PBEsol on HSE06 geometries gives the lithium-lutetium pair (Li<sub>i</sub>–Lu<sub>Hf</sub>) in monoclinic HfO<sub>2</sub> (P2<sub>1</sub>/c) (charge +1, spin 1/2, about C1 symmetry, nucleus: Hf with 7 O at 2.04 to 2.22 Å, 2.14 Å from the atom with the most spin) (remark: the isotropic part lacks core polarization) an isotropic hyperfine coupling constant of ¹⁷⁷Hf of -12.4 MHz and an axial part (A∥ − A<sub>iso</sub>)/2 of the ¹⁷⁷Hf hyperfine tensor of -0.36 MHz.